* c-In2O3, N on the O site, charge +2, spin 1/2, about C1 symmetry, nucleus: In with 5 O at 2.11 to 2.23 Å and 1 N at 2.32 Å, 2.32 Å from the atom with the most spin: r²SCAN on HSE06 geometries (remark: the isotropic part lacks core polarization) isotropic hyperfine coupling constant a_iso for ¹¹⁵In -114 MHz, ¹¹⁵In dipolar hyperfine coupling T (A∥ = A_iso + 2T) 1.97 MHz
* monoclinic InGaZnO4 (space group P2/m), complex formed by N on the O site and an In vacancy, Ga and Zn ordered in rows, charge +1, spin 1/2, on the In site with 6 O at a mean 2.19 Å and the O site with 1 Ga and 3 In at a mean 2.15 Å, about C1 symmetry, nucleus: In with 6 O at 2.11 to 2.46 Å, 2.85 Å from the atom with the most spin: r²SCAN on HSE06 geometries (remark: the isotropic part lacks core polarization) isotropic hyperfine coupling constant a_iso for ¹¹⁵In 104 MHz, ¹¹⁵In dipolar hyperfine coupling T (A∥ = A_iso + 2T) 4.55 MHz
* zinc-blende InP (space group F-43m), In-on-P antisite, charge -1, spin 1/2, about Cs symmetry, nucleus: In with 4 In at 2.63 to 2.79 Å, part of the defect and with the most spin: PBEsol on HSE06 geometries (remark: the isotropic part lacks core polarization) isotropic hyperfine coupling constant a_iso for ¹¹⁵In -40.7 MHz, ¹¹⁵In dipolar hyperfine coupling T (A∥ = A_iso + 2T) 122 MHz
* diamond-cubic Ge (space group Fd-3m), complex formed by an In substitutional and a Ge vacancy, at the measured lattice, charge -2, spin 1/2, about C2h symmetry, nucleus: In with 6 Ge at 2.83 to 2.86 Å, part of the defect, 2.85 Å from the atom with the most spin: r²SCAN on HSE06 geometries (remark: probably depends on the cell's size; sensitive to the k-mesh; the isotropic part lacks core polarization; in a test radical the isotropic part was over 25% off the all-electron value) isotropic hyperfine coupling constant a_iso for ¹¹⁵In -210 MHz, ¹¹⁵In dipolar hyperfine coupling T (A∥ = A_iso + 2T) 1.84 MHz